At the PBEsol on HSE06 geometries level, Sn on In's site next to a vacancy of In in bixbyite In2O3 in Ia-3 (charge -1, spin 1/2, on the In site with 6 O at a mean 2.18 Å and the In site with 6 O at a mean 2.19 Å, about C1 symmetry, nucleus: In with 6 O at 2.12 to 2.23 Å, 4.7 Å from the atom with the most spin) (remark: this charge is never the stable one; the sign means little, as η is near 1) shows a CQ(¹¹⁵In) of -108 MHz.